{"compound": "lautite (CuAsS)", "space_group": "Pnma, #62", "method": "r2SCAN", "density of states within about 0.4 eV of the Fermi level [states/eV per atom]": 0.080}
{"compound": "NaAlSi", "space_group": "P4/nmm, #129", "system": "Ga_Al center, 1 out of 8", "method": "TPSS", "density of states within about 0.4 eV of the Fermi level [states/eV per atom]": 0.151}
{"compound": "Mg2Ag", "space_group": "I4/mmm", "system": "Sn substituting for Mg, 1 in 18", "method": "r2SCAN", "remark": "doubtful", "density of states within about 0.4 eV of the Fermi level [states/eV per atom]": 0.258}
{"compound": "GeSi₄C₄Sn", "space_group": "P3m1, #156", "system": "V_Si⁰ center (site 3 of 4), 30-atom simulation cell", "method": "r2SCAN", "density of states within about 0.4 eV of the Fermi level [states/eV per atom]": 0.193}
{"compound": "PtAuSn2", "space_group": "P-3m1", "system": "In substituting for Sn, 1 in 18", "method": "r2SCAN", "density of states within about 0.4 eV of the Fermi level [states/eV per atom]": 0.390}
{"compound": "Li₂CuSn", "space_group": "F4̄3m, #216", "system": "Ni_Cu center, Ni doping level: 12.5%", "method": "r2SCAN", "density of states within about 0.4 eV of the Fermi level [states/eV per atom]": 0.278}
{"compound": "TaMoSe₄", "space_group": "P6̄m2, #187", "system": "Bi_Mo center, 1 out of 4", "method": "optB88-vdW", "remark": "doubtful", "density of states within about 0.4 eV of the Fermi level [states/eV per atom]": 0.573}
{"compound": "CuZnAl₄", "space_group": "I422, #97", "method": "RPBE", "density of states within about 0.4 eV of the Fermi level [states/eV per atom]": 0.272}